According to DFT-PBEsol, the indium gallium aluminum arsenide In4Ga2AlAs7 in No. 8 has a calculated gap between filled and empty levels of 0.000 eV.

According to HISS, N substituting for O (next to 2 Ge) in Ba2CuGe2O7 in P-421m (1 in 28) has a calculated gap between filled and empty levels of 2.836 eV, a net spin moment of the cell of 5 μB and a largest spin moment on one atom of 0.810 μB.

According to DD-PBE0, the neutral H self-interstitial in rubidium palladium hydride Rb2PdH6 in No. 225 (36-site supercell) has a calculated gap between filled and empty levels of 3.252 eV, a net spin moment of the cell of 1 μB and a largest spin moment on one atom of 0.232 μB.

According to hybrid DFT (HSE06), a neutral Br-site vacancy (4-fold site) in KBr3 (potassium tribromide) in No. 166 (32-site supercell) has a calculated gap between filled and empty levels of 1.962 eV, a net spin moment of the cell of 1 μB and a largest spin moment on one atom of 0.431 μB.

According to DD-r²SCANH, a neutral Zn-site vacancy in lithium zinc gallium oxide LiZn2GaO4 in No. 121 (32-site supercell) has a calculated gap between filled and empty levels of 2.442 eV, a net spin moment of the cell of 2 μB and a largest spin moment on one atom of 0.477 μB.

According to HISS, substitutional K on the La site in monoclinic lanthanum orthotantalate in No. 14 (1-in-4 replacement) has a calculated gap between filled and empty levels of 2.831 eV, a net spin moment of the cell of 2 μB and a largest spin moment on one atom of 0.738 μB.

According to DFT (LDA), In substituting for Ga (site 8 of 8) in Ga2AsSb in P1 (1 in 16) has a calculated gap between filled and empty levels of 0.147 eV.

At the rSCAN level, the tungsten molybdenum silicide W9Mo2Si16 in No. 1 (large pair separation) shows a calculated gap between filled and empty levels of 0.000 eV.

According to vdW-DF2, substitutional Cl on the S site (site 3 of 3) in Mo2S3Te5W2 in No. 156 (1-in-12 replacement) has a calculated gap between filled and empty levels of 0.000 eV.

At the MS0 level, substitutional W on the Zn site (4-fold site) in zinc molybdenum oxide Zn2Mo3O8 in No. 186 (1-in-4 replacement) (remark: doubtful: a label or description may not fit the structure that was computed) shows a calculated gap between filled and empty levels of 0.000 eV.

At the r²SCAN+D3(BJ) level, substitutional Sb on the Te site (4-fold site) in Br2TaTe2 in No. 12 (1-in-16 replacement) shows a calculated gap between filled and empty levels of 0.000 eV.

According to DFT (LDA), substitutional Sb on the Se site (next to 3 Zr) in S6Se2Sn3Zr in No. 156 (1-in-6 replacement) (remark: doubtful: the moment doesn't fit the electron count, so bands are partly filled on this k-mesh) has a calculated gap between filled and empty levels of 0.000 eV.

At the rSCAN level, neutral Sn on the Te site (site 2 of 3) in GeSn4Te5 in No. 12 (30-site supercell) shows a calculated gap between filled and empty levels of 0.000 eV.

At the vdW-DF-cx level, the neutral Al self-interstitial in Al7As2P5 in No. 160 (56-site supercell) (remark: doubtful: the moment doesn't fit the electron count, so bands are partly filled on this k-mesh) shows a calculated gap between filled and empty levels of 0.000 eV.

At the HLE16 level, SSeTe2W2 in No. 156 shows a calculated gap between filled and empty levels of 0.000 eV.

At the DFT (r2SCAN) level, a neutral vanadium-site vacancy in BaV2O6 (barium metavanadate) in No. 12 (27-site supercell) shows a calculated gap between filled and empty levels of 0.171 eV.

According to PBE0, BaV3O8 in P21/m has a calculated gap between filled and empty levels of 3.578 eV and a largest spin moment on one atom of 0.763 μB.

At the hybrid DFT (HSE06) level, substitutional Ge on the B site (site 2 of 2) in β-B4NiO7 (6.25% Ge doping) shows a calculated gap between filled and empty levels of 0.546 eV, a net spin moment of the cell of 7 μB and a largest spin moment on one atom of 1.768 μB.

According to rVV10, substitutional Pd on the In site (site 2 of 2) in 3R-indium(II) selenide (1-in-14 replacement) (remark: doubtful: the moment doesn't fit the electron count, so bands are partly filled on this k-mesh) has a calculated gap between filled and empty levels of 0.000 eV.

At the hybrid DFT (HSE06) level, substitutional vanadium on the Si site in wurtzite-stannite CdCu2S4Si (1-in-4 replacement) shows a calculated gap between filled and empty levels of 1.273 eV, a net spin moment of the cell of 1 μB and a largest spin moment on one atom of 1.117 μB.

At the DD-RSH-CAM level, a neutral Al-site vacancy (site 2 of 2) in calcium magnesium aluminum nitride CaMg2Al2N4 in No. 8 (27-site supercell) shows a calculated gap between filled and empty levels of 1.755 eV, a net spin moment of the cell of 3 μB and a largest spin moment on one atom of 0.666 μB.

According to hybrid DFT (HSE06), substitutional Tl on the In site in Ta-Ru-In compound TaRu2In in No. 123 (1-in-8 replacement) has a calculated gap between filled and empty levels of 0.000 eV.

At the LDA (VWN) level, substitutional S on the Te site in rock-salt stannous telluride in No. 225 (12.5% S doping) (remark: doubtful: the cells may differ in a second way, such as a distortion that only some of them made, so their differences needn't come from the stated change) shows a calculated gap between filled and empty levels of 0.052 eV.

At the LAK level, substitutional Pd on the Si site (site 2 of 3) in breyite (monocalcium silicate) (1-in-6 replacement) shows a calculated gap between filled and empty levels of 1.335 eV.

At the mBJ level, substitutional Hf on the Zr site in ZrS (zirconium monosulfide) in No. 109 (1-in-18 replacement) shows a calculated gap between filled and empty levels of 0.183 eV.

According to DFT (LDA), substitutional C on the B site (next to 1 As and 3 P) in As3B7P2Sb2 in No. 160 (1-in-28 replacement) has a calculated gap between filled and empty levels of 0.000 eV.

According to DFT (LDA), substitutional Mn on the Cu site in AsCuSe2 in No. 62 (12.5% Mn doping) (remark: doubtful: the moment doesn't fit the electron count, so bands are partly filled on this k-mesh) has a calculated gap between filled and empty levels of 0.000 eV.

According to DFT (LDA), Bi substituting for Sb (3-fold site) in Sb2AsSe2 in C2/m (1 in 12) has a calculated gap between filled and empty levels of 0.000 eV.

At the WC level, a neutral interstitial H atom in CrLaO8P2 in No. 147 (36-site supercell) shows a calculated gap between filled and empty levels of 0.155 eV.

At the hybrid DFT (HSE06) level, Pt substituting for Sn in Sn6SiO8 in I-4m2 (1 in 12) shows a calculated gap between filled and empty levels of 0.775 eV.

According to hybrid DFT (HSE06), the zirconium palladium sulfide Zr2PdS4 in No. 141 has a calculated gap between filled and empty levels of 0.109 eV.

At the DFT (LDA) level, a neutral Sb vacancy (site 2 of 3) in In4Ga3As4Sb3 in Cm (42-atom cell) shows a calculated gap between filled and empty levels of 0.000 eV.